DFT results

formula	system	functional	remark	energy above the average of the two neighbouring charge states (positive values indicate a form that is never stable) [eV]
amorphous gallium zinc oxide with an atomic Ga:Zn ratio of 1:1	O vacancy (charge +1; the missing O was bonded to 2 Ga and 1 Zn; nearest metals Ga at 1.7 Å, Ga at 1.9 Å, Zn at 2.6 Å, Zn at 2.8 Å and Ga at 3.3 Å)	HSE	not checked against measurements; a learned potential made the glass; it may ionize in a larger cell	0.97